Computed values

## TiCl4 adsorbed at the Al-terminated γ-TiAl(110) surface
detailed balance with unit sticking on RPBE//rev-vdW-DF2 results
remark: the same calculation in rev-vdW-DF2 missed its lab check on binding energies
log10 of the thermal desorption rate constant k_des in s⁻¹ at 200 °C: 4.6
log10 of the thermal desorption rate constant k_des in s⁻¹ at 300 °C: 6.8
log10 of the thermal desorption rate constant k_des in s⁻¹ at 400 °C: 8.3

## SiBr3CH3–MoSi2(110) adsorption system (tetragonal substrate, molybdenum/silicon surface termination)
detailed balance with unit sticking on r2SCAN+rVV10//rev-vdW-DF2 results
remark: the same calculation in rev-vdW-DF2 missed its lab check on binding energies
log10 of the thermal desorption rate constant k_des in s⁻¹ at 200 °C: -5.4
log10 of the thermal desorption rate constant k_des in s⁻¹ at 300 °C: -1.5
log10 of the thermal desorption rate constant k_des in s⁻¹ at 400 °C: 1.2

## Cl adatom on the Si-terminated (10-12) surface of NbSi2
detailed balance with unit sticking on RPBE//rev-vdW-DF2 results
remark: the same calculation in rev-vdW-DF2 missed its lab check on binding energies
log10 of the thermal desorption rate constant k_des in s⁻¹ at 200 °C: -19.4
log10 of the thermal desorption rate constant k_des in s⁻¹ at 300 °C: -13.5
log10 of the thermal desorption rate constant k_des in s⁻¹ at 400 °C: -9.4

## CH3CHCH2/Ru(0001) adsorption system
detailed balance with unit sticking on rev-vdW-DF2 results
remark: this method missed its lab check on binding energies
log10 of the thermal desorption rate constant k_des in s⁻¹ at 200 °C: 2.0
log10 of the thermal desorption rate constant k_des in s⁻¹ at 300 °C: 4.7
log10 of the thermal desorption rate constant k_des in s⁻¹ at 400 °C: 6.6

## CH3F on Al-terminated Al3Ta(110)
detailed balance with unit sticking on optB88-vdW//rev-vdW-DF2 results
remark: the same calculation in rev-vdW-DF2 missed its lab check on binding energies
log10 of the thermal desorption rate constant k_des in s⁻¹ at 200 °C: 11.8
log10 of the thermal desorption rate constant k_des in s⁻¹ at 300 °C: 12.2
log10 of the thermal desorption rate constant k_des in s⁻¹ at 400 °C: 12.4

## CH3CH(CH3)NC(CH3)NC(CH3)CH3 adsorbed on Cu(111)
detailed balance with unit sticking on rev-vdW-DF2 results
remark: this method missed its lab check on binding energies
log10 of the thermal desorption rate constant k_des in s⁻¹ at 200 °C: 9.4
log10 of the thermal desorption rate constant k_des in s⁻¹ at 300 °C: 11.2
log10 of the thermal desorption rate constant k_des in s⁻¹ at 400 °C: 12.4

## AlF on Al-terminated Al3Ti(110)
detailed balance with unit sticking on optB88-vdW//rev-vdW-DF2 results
remark: the same calculation in rev-vdW-DF2 missed its lab check on binding energies
log10 of the thermal desorption rate constant k_des in s⁻¹ at 200 °C: -2.7
log10 of the thermal desorption rate constant k_des in s⁻¹ at 300 °C: 0.4
log10 of the thermal desorption rate constant k_des in s⁻¹ at 400 °C: 2.6

## Al(N(CH3)2)2(acac) adsorbed on Al-terminated RuAl(100), acac: acetylacetonate
detailed balance with unit sticking on rev-vdW-DF2 results
remark: this method missed its lab check on binding energies
log10 of the thermal desorption rate constant k_des in s⁻¹ at 200 °C: -13.9
log10 of the thermal desorption rate constant k_des in s⁻¹ at 300 °C: -7.7
log10 of the thermal desorption rate constant k_des in s⁻¹ at 400 °C: -3.4

## CH2CCCCH2* on mixed Ru/Si-terminated RuSi(110) (CsCl structure)
detailed balance with unit sticking on rev-vdW-DF2 results
remark: this method missed its lab check on binding energies
log10 of the thermal desorption rate constant k_des in s⁻¹ at 200 °C: -6.6
log10 of the thermal desorption rate constant k_des in s⁻¹ at 300 °C: -2.1
log10 of the thermal desorption rate constant k_des in s⁻¹ at 400 °C: 1.0

## CH2CHC(O)CHCHCCH/Mo(110) adsorption system
detailed balance with unit sticking on rev-vdW-DF2 results
remark: this method missed its lab check on binding energies
log10 of the thermal desorption rate constant k_des in s⁻¹ at 200 °C: -56.4
log10 of the thermal desorption rate constant k_des in s⁻¹ at 300 °C: -42.7
log10 of the thermal desorption rate constant k_des in s⁻¹ at 400 °C: -33.2

## RhH(PF3)4/Rh(111) adsorption system
detailed balance with unit sticking on r2SCAN+rVV10//rev-vdW-DF2 results
remark: the same calculation in rev-vdW-DF2 missed its lab check on binding energies; an adsorbed state has a lower form, perhaps behind a barrier; the slab's lower magnetic state isn't used
log10 of the thermal desorption rate constant k_des in s⁻¹ at 200 °C: -3.6
log10 of the thermal desorption rate constant k_des in s⁻¹ at 300 °C: 0.4
log10 of the thermal desorption rate constant k_des in s⁻¹ at 400 °C: 3.2

## Al(CH3)2Cl adsorbed on Al/Co-terminated CoAl(110)
detailed balance with unit sticking on optB88-vdW//rev-vdW-DF2 results
remark: the same calculation in rev-vdW-DF2 missed its lab check on binding energies; some starts fell apart, so it may be short-lived
log10 of the thermal desorption rate constant k_des in s⁻¹ at 200 °C: 1.6
log10 of the thermal desorption rate constant k_des in s⁻¹ at 300 °C: 4.3
log10 of the thermal desorption rate constant k_des in s⁻¹ at 400 °C: 6.1

## SiBr2 adsorbed on the Si-terminated C54 TiSi2(111) surface
detailed balance with unit sticking on optB88-vdW//rev-vdW-DF2 results
remark: the same calculation in rev-vdW-DF2 missed its lab check on binding energies; some starts fell apart, so it may be short-lived
log10 of the thermal desorption rate constant k_des in s⁻¹ at 200 °C: -3.2
log10 of the thermal desorption rate constant k_des in s⁻¹ at 300 °C: 0.3
log10 of the thermal desorption rate constant k_des in s⁻¹ at 400 °C: 2.7

## SiCl3OC(CH3)(CHC(CH3)(O)) on an IrSi(011) surface with an outermost Si layer (Miller indices for b < a < c)
detailed balance with unit sticking on rev-vdW-DF2 results
remark: this method missed its lab check on binding energies; a lower, chelated state may have been missed
log10 of the thermal desorption rate constant k_des in s⁻¹ at 200 °C: -3.3
log10 of the thermal desorption rate constant k_des in s⁻¹ at 300 °C: 0.6
log10 of the thermal desorption rate constant k_des in s⁻¹ at 400 °C: 3.3

## adsorbed RhCl(CO)2 on the Si-terminated (011) surface of MnP-type RhSi (axis convention b < a < c)
detailed balance with unit sticking on r2SCAN+rVV10//rev-vdW-DF2 results
remark: the same calculation in rev-vdW-DF2 missed its lab check on binding energies
log10 of the thermal desorption rate constant k_des in s⁻¹ at 200 °C: -21.8
log10 of the thermal desorption rate constant k_des in s⁻¹ at 300 °C: -14.8
log10 of the thermal desorption rate constant k_des in s⁻¹ at 400 °C: -10.0

## N(CH3)3 adsorbed on the Al/Sc-terminated Al3Sc(111) surface
detailed balance with unit sticking on rev-vdW-DF2 results
remark: this method missed its lab check on binding energies
log10 of the thermal desorption rate constant k_des in s⁻¹ at 200 °C: 6.6
log10 of the thermal desorption rate constant k_des in s⁻¹ at 300 °C: 8.3
log10 of the thermal desorption rate constant k_des in s⁻¹ at 400 °C: 9.4

## Ti(C6H6)2* on Si-terminated TiSi(210) (cell axes b < c < a)
detailed balance with unit sticking on optB88-vdW//rev-vdW-DF2 results
remark: the same calculation in rev-vdW-DF2 missed its lab check on binding energies
log10 of the thermal desorption rate constant k_des in s⁻¹ at 200 °C: 5.5
log10 of the thermal desorption rate constant k_des in s⁻¹ at 300 °C: 7.4
log10 of the thermal desorption rate constant k_des in s⁻¹ at 400 °C: 8.7

## CoI2 on Si-terminated CoSi2(111)
detailed balance with unit sticking on optB88-vdW//rev-vdW-DF2 results
remark: the same calculation in rev-vdW-DF2 missed its lab check on binding energies
log10 of the thermal desorption rate constant k_des in s⁻¹ at 200 °C: -21.7
log10 of the thermal desorption rate constant k_des in s⁻¹ at 300 °C: -14.9
log10 of the thermal desorption rate constant k_des in s⁻¹ at 400 °C: -10.1

## Zn(C2H5)(acac)/Ir(111) adsorption system, acac: acetylacetonate
detailed balance with unit sticking on r2SCAN+rVV10//rev-vdW-DF2 results
remark: the same calculation in rev-vdW-DF2 missed its lab check on binding energies
log10 of the thermal desorption rate constant k_des in s⁻¹ at 200 °C: -14.2
log10 of the thermal desorption rate constant k_des in s⁻¹ at 300 °C: -8.2
log10 of the thermal desorption rate constant k_des in s⁻¹ at 400 °C: -3.9

## CH3CH2CH2CH3 adsorbed on Co(0001)
detailed balance with unit sticking on rev-vdW-DF2 results
remark: this method missed its lab check on binding energies
log10 of the thermal desorption rate constant k_des in s⁻¹ at 200 °C: 11.1
log10 of the thermal desorption rate constant k_des in s⁻¹ at 300 °C: 11.8
log10 of the thermal desorption rate constant k_des in s⁻¹ at 400 °C: 12.3

## CH3CH2CH2CH3 surface species on NiSi(010) with Ni and Si in the outermost layer (axis lengths b < a < c)
detailed balance with unit sticking on optB88-vdW//rev-vdW-DF2 results
remark: the same calculation in rev-vdW-DF2 missed its lab check on binding energies
log10 of the thermal desorption rate constant k_des in s⁻¹ at 200 °C: 10.7
log10 of the thermal desorption rate constant k_des in s⁻¹ at 300 °C: 11.4
log10 of the thermal desorption rate constant k_des in s⁻¹ at 400 °C: 11.9

## atomic F adsorbed on Ni-terminated δ-Ni2Si(100) (axes b < a < c)
detailed balance with unit sticking on optB88-vdW//rev-vdW-DF2 results
remark: the same calculation in rev-vdW-DF2 missed its lab check on binding energies
log10 of the thermal desorption rate constant k_des in s⁻¹ at 200 °C: -35.3
log10 of the thermal desorption rate constant k_des in s⁻¹ at 300 °C: -26.7
log10 of the thermal desorption rate constant k_des in s⁻¹ at 400 °C: -20.6

## surface-bound WF3 on silicon-terminated tetragonal WSi2(112)
detailed balance with unit sticking on r2SCAN+rVV10//rev-vdW-DF2 results
remark: the same calculation in rev-vdW-DF2 missed its lab check on binding energies; some starts fell apart, so it may be short-lived
log10 of the thermal desorption rate constant k_des in s⁻¹ at 200 °C: -24.2
log10 of the thermal desorption rate constant k_des in s⁻¹ at 300 °C: -16.8
log10 of the thermal desorption rate constant k_des in s⁻¹ at 400 °C: -11.6

## SiH4 adsorbed on Ni(111)
detailed balance with unit sticking on optB88-vdW//rev-vdW-DF2 results
remark: the same calculation in rev-vdW-DF2 missed its lab check on binding energies; some starts fell apart, so it may be short-lived
log10 of the thermal desorption rate constant k_des in s⁻¹ at 200 °C: -2.6
log10 of the thermal desorption rate constant k_des in s⁻¹ at 300 °C: 0.4
log10 of the thermal desorption rate constant k_des in s⁻¹ at 400 °C: 2.5

## P(CH3)3/θ-CuAl2(001) (Al-terminated)
detailed balance with unit sticking on RPBE//rev-vdW-DF2 results
remark: the same calculation in rev-vdW-DF2 missed its lab check on binding energies
log10 of the thermal desorption rate constant k_des in s⁻¹ at 200 °C: 11.8
log10 of the thermal desorption rate constant k_des in s⁻¹ at 300 °C: 12.5
log10 of the thermal desorption rate constant k_des in s⁻¹ at 400 °C: 12.9

## Al(CH3CH(CH2)CH3)2(dmap) adsorbed on Al/Ni-terminated NiAl(110), dmap: 1-dimethylamino-2-propoxide
detailed balance with unit sticking on r2SCAN+rVV10//rev-vdW-DF2 results
remark: the same calculation in rev-vdW-DF2 missed its lab check on binding energies
log10 of the thermal desorption rate constant k_des in s⁻¹ at 200 °C: -1.1
log10 of the thermal desorption rate constant k_des in s⁻¹ at 300 °C: 2.4
log10 of the thermal desorption rate constant k_des in s⁻¹ at 400 °C: 4.9